DFT results

When Fe14RuIr (Cmmm, no. 65) is calculated with DFT (r2SCAN), the net magnetic moment is 2.47 μB per atom.

When Mn5Ni (Amm2, no. 38) is calculated with DFT (r2SCAN), the net magnetic moment is 0.00 μB per atom.

When Sr3Mg2Al7 (R-3m, no. 166) is calculated with DFT (r2SCAN), the volume is 23.1 Å³ per atom.

We ran r2SCAN+rVV10 on Fr2PoBr4Cl2 (I4/mmm, no. 139) and found that its mean electron effective mass is 0.53 electron masses.

When RbSb(CO3)2 (C2/c, no. 15) is calculated with DFT (r2SCAN), the mean Bader charge (Rb) is 0.91 e, the mean Bader charge (Sb) is 2.07 e, the mean Bader charge (C) is 2.31 e and the mean Bader charge (O) is -1.27 e.

We ran DFT (r2SCAN) on PrMoO4Cl (P21/c) and found that its volume is 15.8 Å³ per atom.

When Cs2U3TaO12 (C2/m, no. 12) is calculated with hybrid DFT (HSE06), the sizes of the largest moments within atomic spheres (U) is 0.86 μB.

We ran r2SCAN+rVV10 on Sn3Te4 (C2/m, no. 12) and found that its bulk modulus is 33 GPa.